Computed values

[PET-MAD-S 1.6 (machine-learned potential)] tetragonal Mg5Se4Te [I-4m2]: mean atomic volume = 28 Å³ per atom
[rev-vdW-DF2] A15 Nb3Ge [Pm-3n]: density of states within about 0.4 eV of the Fermi energy = 1.118 states/eV per atom
[PBEsol] Sr2Ag2PBi [P3m1], neutral Sr vacancy (site 2 of 2), 24-atom cell: density of states within about 0.4 eV of the Fermi energy = 0.247 states/eV per atom
[r2SCAN+D3(BJ)] trigonal Ti2CF2 [P-3m1], free-standing 2D crystal, 2 monolayers: cleavage energy Ecl = 0.5 J m-2